DFT results

When the point defect $\mathrm{Ta_{Nb}}$ in 3R-niobium diselenide (with 25% tantalum) is calculated with MN15-L (remark: doubtful: the cells may differ in a second way, such as a distortion that only some of them made, so their differences needn't come from the stated change), the density of states within about 0.4 eV of the Fermi level is 0.648 states/eV per atom. We ran DFT (PBEsol) on the point defect $\mathrm{Fe_{Cu}}$ in As1 Cu3 S4 (#215) (1 in every 12 substituted) and found that its density of states within about 0.4 eV of the Fermi level is 0.387 states/eV per atom, its spin polarisation near the Fermi level is 3.75 %, its net spin moment of the cell is 3.53 μB and its largest spin moment on one atom is 2.663 μB.